formula  case  functional  reacting Hf···O separation at the transition state [Å]  reacting Hf···N separation at the transition state [Å]  reacting N···Ru separation at the transition state [Å]
bare Ru(0001)  reaction [C5H9O2]* + Hf(NMe2)4 → NMe2* + [C5H9O2]Hf(NMe2)3* (Hf(NMe2)4 = tetrakis(dimethylamido)hafnium) at a full inhibitor layer of pivalic acid (bound by tBuCOOH → C5H9O2* + ½ H2; 3.8 per nm²), less one molecule per cell,, 1.57 nm² cell  r2SCAN+rVV10  2.13  2.42  2.92